DFT results

Within LAK + Landauer transport, the Σ9(771)/(-5-57)[1-10] asymmetric tilt GB in fcc Au (remark: the same calculation in r2SCAN missed its lab check; a lower structure may exist; may depend on the cell's size) is found to have a specific resistance of 0.321 fΩ m², a R̄ (incident from (771) grain) of 24.2 %, a R̄ (incident from (-5-57) grain) of 19.8 % and a specific Landauer conductance (per unit area) of 0.6842 ×10¹⁵ S/m².

the Σ5 (001) twist grain boundary in fcc Ir was studied in PBEsol + Landauer transport (remark: the same calculation in r2SCAN missed its lab check), where its specific resistance equals 0.599 fΩ m², its average probability of electron reflection equals 55.0 % and its specific Landauer conductance (per unit area) equals 0.9178 ×10¹⁵ S/m².